Calculated properties

HSE06 predicts that the (110) surface plane of cubic CoGaMnRh in #216 (8.2 Å film) has a magnetic moment of 1.4 μB/atom.
HSE06 predicts that the (010) surface of Cs3IrF6 in C2/m (6.4 Å film) has an ionization potential of 4.3 eV.
r²SCAN predicts that the (101) surface plane of tetragonal MgTi in #129 (8.2 Å film) has a surface energy per unit area of 1.5 J m-2.
SOGGA predicts that Te substituting for I in RbAgI2 in I-4m2 (1 in 18) has a total magnetic moment per cell of 0.998 μB and a largest single-site spin moment (m_max) of 0.365 μB.
LDA gives a neutral Mo-on-V antisite (site 1 of 2) in V2TiMoS8 in Pmm2 (24-atom cell, from the pure elements) (remark: doubtful: it includes the strain energy of another functional's geometry) an E_f of 0.2 eV.
r²SCAN+D3(BJ)-ATM predicts that the (11-20) surface of Y4N3 in R-3m (6.9 Å film) has a DOS near E_F (about ±0.2 eV) of 0.746 states/eV per atom.
HSE06 predicts that the (100) surface plane of monoclinic Mo4Ta2TiW2 in #12 (6.4 Å film) has a DOS near E_F (about ±0.2 eV) of 0.559 states/eV per atom.
LDA gives the (010) surface plane of monoclinic GeS3Sc6Se2 in #12 (11.2 Å film) an electron work function of 3.4 eV.
HSE06 gives hexagonal TaW4Zr in #186 a bulk modulus of 253 GPa.
HISS gives tetragonal C2CaCoFe in #119 a DOS near E_F (about ±0.4 eV) of 0.186 states/eV per atom, a G_VRH of 90.14 GPa, a Young's modulus (Voigt–Reuss–Hill average) of 225.6 GPa, an elastic stiffness coefficient c11 of 450.7 GPa, an elastic stiffness coefficient c12 of 79.67 GPa and an elastic stiffness coefficient c13 of 47.14 GPa.
HSE06 predicts that the (10-10) surface plane of NiAs-type NbS (8.5 Å film) (remark: doubtful: it includes the strain energy of another functional's geometry) has a surface energy per unit area of 1.0 J m-2.
HSE06+D3 predicts that orthorhombic Bi2Te3 in #62 has a computed minimum direct band gap of 1.056 eV. Experimentally, Bi2Te3 (R-3m) has a smallest direct gap of 0.18 eV.
HSE06 gives a neutral vacancy on the Hf sublattice (V(Hf)) in tetragonal HfNb2Sn2Zr in #107 (30-atom cell, from the pure elements) (remark: doubtful: it includes the strain energy of another functional's geometry) an E_f of 3.2 eV.
r²SCAN predicts that neutral interstitial F (F(i)) in monoclinic K2Li2O4Pb in #12 (27-atom cell, from the pure elements) has an E_f of -0.8 eV.
PBEsol gives a (11-20) film of Y2PtTe (about 12 Å thick (on the ordered crystal's own axes), with Ni for the outermost Pt) an electron work function of 3.3 eV.
r²SCAN gives a Ca-for-Sr substitution (Ca(Sr)) in tetragonal Ge3Mg4Sr in #123 (1 in 4) a lattice constant a of 4.521 Å, a c-axis length of 8.774 Å, an average distance from the impurity site to the 16 nearest atoms of 3.503 Å and a per-atom volume change ΔV/V_0 of -0.753 %.
MACE-MPA-0 (machine-learned potential) gives triclinic Se6TiZr in #2 (remark: doubtful: it includes the strain energy of another functional's geometry) a ZrSe3–TiSe3 mixing energy (P21/m endmembers as reference) of 10.38 meV per atom.
rVV10 gives ZrTi2Sn2S10 in C2/m (remark: without LO-TO splitting) a highest-frequency Γ mode without LO–TO splitting of 374 1/cm.
LDA predicts that a Zr-for-Ti substitution (Zr(Ti)) (site 2 of 2) in tetragonal Al5MoTi2 in #123 (1 in 8) has a DOS near E_F (about ±0.4 eV) of 0.744 states/eV per atom.
r²SCAN gives the (100) surface of Au3InAl in P21/m (10.8 Å film) (remark: doubtful: the cells may differ in a second way, such as a distortion that only some of them made, so their differences needn't come from the stated change) an electron work function of 4.4 eV.
PBEsol predicts that YAu2Ga2 in I4/mmm has an E_f of -0.6 eV per atom.
PBEsol gives a neutral Ti vacancy in TiNi2Ga in P4/mmm (32-atom cell) a DOS near E_F (about ±0.4 eV) of 0.769 states/eV per atom.
r²SCAN+rVV10 gives a sheet of InAlS3 in Cmc21 (2 layers) an electron affinity of 4.5 eV.
HSE06 gives rhombohedral Cu3Pt3Ti2 in #155 a computed electronic band gap of 0.0 eV.
r²SCAN+SOC gives a neutral Sn interstitial in La5Ir2Sn in Fmmm (32-atom cell) a DOS near E_F (about ±0.4 eV) of 0.790 states/eV per atom.
r²SCAN predicts that triclinic AsP7Zn4 in #1 has an average volume per atom of 20 Å³ per atom.
HSE12s predicts that a Bi-for-Se substitution (Bi(Se)) (site 5 of 5) in trigonal Pt5S3Se5Te2 in #156 (20% Bi) has a DOS near E_F (about ±0.4 eV) of 0.191 states/eV per atom.
PBEsol gives a Hf-for-Y substitution (Hf(Y)) in delafossite CuO2Y in #166 (1 in 7) a computed max. energy gap near E_F of 2.485 eV and a computed HOMO-LUMO energy gap ΔE_HL of 0.000 eV. In the lab, undoped CuO2Y (phase not stated) shows an optical gap of 3.5 eV.
PBEsol predicts that a Na-for-Ta substitution (Na(Ta)) in tetragonal CoTa2 in #140 (1 in 16) has a substitution energy E_sub of 3.8 eV.
PBEsol gives a Pd-for-Ta substitution (Pd(Ta)) in WC-type NTa (12.5% Pd) a DOS near E_F (about ±0.4 eV) of 0.282 states/eV per atom.
HISS gives the (110) surface plane of orthorhombic MoNb2W2 in #42 (9.1 Å film) an electron work function of 4.0 eV.
r²SCAN+D3(BJ) gives trigonal Pt3Se8Ti in #164 a DOS near E_F (about ±0.4 eV) of 0.226 states/eV per atom.